| crystal | space group | case | experiment | functional | result |
|---|---|---|---|---|---|
| CaAu3Ni2 | P6/mmm | - | - | DFT (r2SCAN) | ρ 11.64 g/cc; average distance from each atom to its closest neighbor 2.686 Å; unit cell dimension a 5.483 Å; unit cell dimension c 4.100 Å; average distance from the Ca site to its 18 nearest neighbors 3.337 Å |
| CdGa2 | I4/mmm | - | - | DFT (r2SCAN) | ρ 7.212 g/cc; average distance from each atom to its closest neighbor 2.929 Å; unit cell dimension a 3.071 Å; unit cell dimension c 12.30 Å; average distance from the Cd site to its 14 nearest neighbors 3.191 Å |
| Sr2Mg2SiSn | P2_1/m | - | - | DFT (r2SCAN) | ρ 3.656 g/cc; average distance from each atom to its closest neighbor 3.019 Å; unit cell dimension a 9.056 Å; lattice constant b 4.653 Å; unit cell dimension c 9.058 Å; conventional unit cell angle β 118.1 ° |
| C6H7BrO3 | P1 | - | - | HSE06+D3 | ρ 2.007 g/cc; average distance from each atom to its closest neighbor 1.197 Å; unit cell dimension a 5.598 Å; lattice constant b 5.656 Å; unit cell dimension c 6.143 Å; first-shell ⟨d⟩ at the Br site 1.930 Å |
| CaFeIrGe2 | C2 | - | - | DFT (r2SCAN) | ρ 8.172 g/cc; average distance from each atom to its closest neighbor 2.576 Å; unit cell dimension a 5.783 Å; lattice constant b 17.06 Å; unit cell dimension c 6.085 Å; conventional unit cell angle β 118.3 ° |
| BaSnZrTiO6 | P4mm | - | - | DFT (r2SCAN) | ρ 5.816 g/cc; average distance from each atom to its closest neighbor 2.079 Å; unit cell dimension a 3.981 Å; unit cell dimension c 8.846 Å; average distance from the Sn site to its 8 nearest neighbors 2.654 Å |
| TiMoPt4Ag2 | P-4m2 | - | - | DFT (r2SCAN) | ρ 14.95 g/cc; average distance from each atom to its closest neighbor 2.796 Å; unit cell dimension a 3.959 Å; unit cell dimension c 8.077 Å; average distance from the Pt site to its 12 nearest neighbors 2.818 Å |
| InGa3Sb3As7 | R3m | - | - | DFT-PBEsol | ρ 5.264 g/cc; average distance from each atom to its closest neighbor 2.553 Å; unit cell dimension a 3.993 Å; unit cell dimension c 83.18 Å; average distance from the Sb site to its 4 nearest neighbors 2.845 Å |
| TaNbCo4 | P-3m1 | - | - | DFT (r2SCAN) | ρ 10.88 g/cc; average distance from each atom to its closest neighbor 2.504 Å; unit cell dimension a 4.785 Å; unit cell dimension c 7.846 Å; average distance from the Nb site to its 16 nearest neighbors 2.842 Å |
| CrSi2-type TaGe2 | - | - | density 11.392 g/cm³ (CrSi2 type, X-ray density), a = 4.948 Å (CrSi2 type) | DFT (r2SCAN) | ρ 11.27 g/cc; average distance from each atom to its closest neighbor 2.662 Å; unit cell dimension a 4.967 Å; unit cell dimension c 6.751 Å; average distance from the Ge site to its 10 nearest neighbors 2.787 Å |
| CaAl2Bi2 | R-3m | - | - | DFT (r2SCAN) | ρ 5.594 g/cc; average distance from each atom to its closest neighbor 2.796 Å; unit cell dimension a 4.423 Å; unit cell dimension c 26.91 Å; average distance from the Bi site to its 3 nearest neighbors 2.795 Å |
| MgZnLa2In2 | Cmme | - | - | DFT (r2SCAN) | ρ 5.942 g/cc; average distance from each atom to its closest neighbor 3.046 Å; unit cell dimension a 6.447 Å; lattice constant b 16.11 Å; unit cell dimension c 6.425 Å |
| Mg4HfSiO8 | P3m1 | - | - | hybrid DFT (HSE06) | ρ 4.521 g/cc; average distance from each atom to its closest neighbor 1.850 Å; unit cell dimension a 6.030 Å; unit cell dimension c 5.037 Å; average distance from the Hf site to its 4 nearest neighbors 1.935 Å |
| C16H8F2N2Te2 | P21/c | - | - | rVV10 | ρ 2.380 g/cc; average distance from each atom to its closest neighbor 1.270 Å; unit cell dimension a 8.387 Å; lattice constant b 6.000 Å; unit cell dimension c 14.93 Å; conventional unit cell angle β 104.4 ° |
| NaInGeS4 | I-4 | - | - | hybrid DFT (HSE06) | ρ 2.975 g/cc; average distance from each atom to its closest neighbor 2.329 Å; unit cell dimension a 6.357 Å; unit cell dimension c 9.356 Å; average distance from the Na site to its 4 nearest neighbors 2.760 Å |
| BaSrAl2F10 | C2 | - | - | hybrid DFT (HSE06) | ρ 3.561 g/cc; average distance from each atom to its closest neighbor 1.898 Å; unit cell dimension a 9.213 Å; lattice constant b 6.772 Å; unit cell dimension c 7.678 Å; conventional unit cell angle β 114.1 ° |
| CoAu3In4 | P-3m1 | - | - | DFT (r2SCAN) | ρ 10.98 g/cc; average distance from each atom to its closest neighbor 2.677 Å; unit cell dimension a 4.250 Å; unit cell dimension c 10.72 Å; first-shell ⟨d⟩ at the In site 2.882 Å |
| MgTiO3 | R32 | R32 chemical order, 75% hetero-pairs | MgTiO3 (geikielite, rhombohedral, R-3): density 3.896 g/cm³ (X-ray) | hybrid DFT (HSE06) | ρ 3.938 g/cc; average distance from each atom to its closest neighbor 1.966 Å |
| HfSe2 | Pca2_1 | - | HfSe2 (P-3m1): density 7.46 g/cm³ | DFT (r2SCAN) | ρ 8.175 g/cc; average distance from each atom to its closest neighbor 2.637 Å; unit cell dimension a 6.663 Å; lattice constant b 6.356 Å; unit cell dimension c 6.455 Å; first-shell ⟨d⟩ at the Se site 2.739 Å |
| KYbS2 | P6_3/mmc | - | - | hybrid DFT (HSE06) | ρ 4.612 g/cc; average distance from each atom to its closest neighbor 2.826 Å; unit cell dimension a 3.953 Å; unit cell dimension c 14.70 Å; average distance from the K site to its 6 nearest neighbors 3.184 Å |
| MoSn4S8Se2 | P3m1 | - | - | r2SCAN+rVV10 | ρ 4.826 g/cc; average distance from each atom to its closest neighbor 2.558 Å; unit cell dimension a 3.619 Å; unit cell dimension c 29.90 Å; average distance from the Mo site to its 6 nearest neighbors 2.539 Å |
| HgN6 | P2_1/c | - | - | rev-vdW-DF2 | ρ 4.102 g/cc; average distance from each atom to its closest neighbor 1.310 Å; unit cell dimension a 3.830 Å; lattice constant b 16.46 Å; unit cell dimension c 7.936 Å; conventional unit cell angle β 112.9 ° |
| La3GdIn4 | P4/mmm | - | - | DFT-PBEsol | ρ 7.494 g/cc; average distance from each atom to its closest neighbor 3.318 Å; unit cell dimension a 3.833 Å; unit cell dimension c 15.59 Å; average distance from the Gd site to its 8 nearest neighbors 3.235 Å |
| Pt8GaGe2 | Immm | - | - | DFT (r2SCAN) | ρ 17.33 g/cc; average distance from each atom to its closest neighbor 2.542 Å; unit cell dimension a 3.967 Å; lattice constant b 7.216 Å; unit cell dimension c 11.88 Å; first-shell ⟨d⟩ at the Pt site 2.800 Å |
| Y3Cu3SeS5 | P31m | - | - | hybrid DFT (HSE06) | ρ 4.576 g/cc; average distance from each atom to its closest neighbor 2.429 Å; unit cell dimension a 6.870 Å; unit cell dimension c 6.185 Å; average distance from the Y site to its 6 nearest neighbors 2.760 Å |
| Li3ErBi2 | P-3m1 | - | - | DFT-PBEsol | ρ 7.583 g/cc; average distance from each atom to its closest neighbor 2.864 Å; unit cell dimension a 4.644 Å; unit cell dimension c 7.106 Å; average distance from the Er site to its 14 nearest neighbors 3.430 Å |
| Os2As2TeSe | P-1 | - | - | hybrid DFT (HSE06) | ρ 10.89 g/cc; average distance from each atom to its closest neighbor 2.467 Å; unit cell dimension a 6.202 Å; lattice constant b 6.231 Å; unit cell dimension c 6.300 Å; first-shell ⟨d⟩ at the Os site 2.540 Å |
| Au4Sn2BiSb | F222 | - | - | DFT-PBEsol | ρ 12.15 g/cc; average distance from each atom to its closest neighbor 2.805 Å |
| MoWS3Se | R3m | - | - | rev-vdW-DF2 | ρ 6.804 g/cc; average distance from each atom to its closest neighbor 2.436 Å; unit cell dimension a 3.203 Å; unit cell dimension c 37.48 Å; average distance from the Mo site to its 6 nearest neighbors 2.468 Å |
| Li3TaS3Te | R3m | - | - | DFT-PBEsol | ρ 3.085 g/cc; average distance from each atom to its closest neighbor 2.380 Å; unit cell dimension a 8.919 Å; unit cell dimension c 9.976 Å; average distance from the Li site to its 6 nearest neighbors 2.742 Å |
| W2NbS5Te | P3m1 | - | - | r2SCAN+D3(BJ) | ρ 7.099 g/cc; average distance from each atom to its closest neighbor 2.464 Å; unit cell dimension a 3.281 Å; unit cell dimension c 18.78 Å; average distance from the Nb site to its 6 nearest neighbors 2.459 Å |
| VSnTaS6 | Cm | - | - | r2SCAN+D3(BJ) | ρ 4.860 g/cc; average distance from each atom to its closest neighbor 2.427 Å; unit cell dimension a 13.25 Å; lattice constant b 3.479 Å; unit cell dimension c 8.317 Å; conventional unit cell angle β 104.6 ° |